{"compound": "AsBi₄BrSe₂Te₂", "space_group": "Cm", "method": "PET-OMat-S+D3(BJ) (machine-learned potential)", "bulk modulus B [GPa]": 30}
{"compound": "In3GaSe3S", "space_group": "P3m1", "method": "r²SCAN+D3(BJ)", "lattice parameter a [Å]": 3.913, "length of lattice vector c [Å]": 16.55}
{"compound": "WMoTe4", "space_group": "P-6m2", "system": "neutral Mo-on-Te antisite (next to 3 W), 24-atom cell, from the pure elements", "method": "SevenNet-0 (machine-learned potential)", "remark": "doubtful: it includes the strain energy of another functional's geometry", "defect formation enthalpy ΔHf [eV]": 2.2}
{"compound": "KRb₂Au₃Sb₂ (potassium rubidium gold antimonide)", "space_group": "R3̄m", "method": "DFT-PBEsol", "lattice parameter a [Å]": 6.336, "length of lattice vector c [Å]": 21.76}
{"compound": "3R-MoSe2", "space_group": "R3m", "system": "sheet, 2 layers", "method": "SCAN", "remark": "doubtful", "ionization potential (IP) [eV]": 5.4}
{"compound": "AsIn₃NSb", "space_group": "P3m1", "system": "Se_As, 1 in 4", "method": "DFT-PBE", "remark": "doubtful", "density of states within about 0.4 eV of the Fermi energy [states/eV per atom]": 0.209}
{"compound": "MoS₄Se₂W₂", "space_group": "Cm", "system": "V_Se[0] (next to 1 Mo and 2 W), 27-atom cell", "method": "HSE06@PBE", "theoretical widest band gap in the vicinity of the Fermi level [eV]": 1.026, "theoretical highest occupied to lowest unoccupied eigenvalue gap [eV]": 1.026}
{"compound": "ordered Si₁.₅Ge₀.₅C", "space_group": "P2₁", "system": "As_C (site 1 of 2), 1 in 8", "method": "DFT-PBE", "substitution energy [eV]": 1.7}
{"compound": "NaLiC2", "space_group": "Imm2", "method": "DFT-PBE", "lattice parameter a [Å]": 4.080, "lattice constant b [Å]": 5.080, "length of lattice vector c [Å]": 5.990, "volumetric mass density [g cm⁻³]": 1.443, "average nearest-neighbor distance [Å]": 1.822, "minimum distance between any two atoms [Å]": 1.262}
{"compound": "LaScO3", "space_group": "P3m1", "method": "DFT-PBEsol", "remark": "doubtful", "lattice parameter a [Å]": 3.680, "average nearest-neighbor distance [Å]": 2.180}
{"compound": "TiSnSSe3", "space_group": "Pm", "system": "sheet, 1 layer", "method": "r²SCAN+rVV10", "density of states within about 0.2 eV of the Fermi energy [states/eV per atom]": 0.174}
{"compound": "Ba₂Si (barium silicide)", "space_group": "Fm3̄m", "system": "(111) surface, 13.9 Å film", "method": "DFT-PBE", "remark": "doubtful: it includes the strain energy of another functional's geometry", "surface energy γ [J m-2]": 0.3}
{"compound": "Ti₃AlN₄ (titanium aluminum nitride)", "space_group": "P3m1", "system": "(112̄0) surface, 6.4 Å film", "method": "DFT-PBEsol", "density of states within about 0.2 eV of the Fermi energy [states/eV per atom]": 0.420}
{"compound": "BeZn₂F₆ (beryllium zinc fluoride)", "space_group": "C222", "method": "GLLB-SC", "remark": "doubtful", "hole effective mass (harmonic mean over directions) [mₑ]": 3.102}
{"compound": "B₂GaPbY₆", "space_group": "P4/mmm", "method": "PET-OMAD-S (machine-learned potential)", "E_f [eV per atom]": -0.4}
{"compound": "Ta6NbC7", "space_group": "Immm", "system": "Hf substituting for Ta (site 3 of 3), 16.7% Hf", "method": "DFT (r2SCAN)", "density of states within about 0.4 eV of the Fermi energy [states/eV per atom]": 0.293}
{"compound": "ordered In₀.₅Ga₀.₅P", "space_group": "Pmn2₁", "method": "MACE-MPA-0 (machine-learned potential)", "volume per atom [Å³/atom]": 24}
{"compound": "HfTa3C4", "space_group": "Pm-3m", "system": "neutral Ta-on-Hf antisite, 32-atom cell, from the pure elements", "method": "DFT (r2SCAN)", "remark": "doubtful", "defect formation enthalpy ΔHf [eV]": 0.9}
{"compound": "HfTiN (hafnium titanium nitride)", "space_group": "Cmmm", "method": "DFT-PBE", "density of states within about 0.4 eV of the Fermi energy [states/eV per atom]": 0.487}
{"compound": "Ge9Si", "space_group": "R3m", "method": "DFT-PBE", "E_f [eV per atom]": 0.0}
{"compound": "(100) ordered Sn₀.₂₅Si₀.₇₅ surface", "space_group": "Pmn2₁", "system": "6.0 Å film, hydrogen-capped", "method": "PET-OMAD-S (machine-learned potential)", "E_surf with the bulk solid and H₂ molecules as reference states [J m-2]": 0.184}
{"compound": "(010) Al₃NPSb surface", "space_group": "Cm", "system": "5.4 Å film", "method": "DFT (r2SCAN)", "surface energy γ [J m-2]": 0.7}
{"compound": "rock-salt NSc", "space_group": "Fm3̄m", "system": "V_N[0], 32-atom cell", "method": "DFT (r2SCAN)", "density of states within about 0.4 eV of the Fermi energy [states/eV per atom]": 0.105}
{"compound": "ordered Cd₀.₂₅Zn₀.₇₅O", "space_group": "P3m1", "system": "V_O[0] (site 3 of 8), 48-atom cell, from the pure elements", "method": "DFT (r2SCAN)", "defect formation enthalpy ΔHf [eV]": 4.2}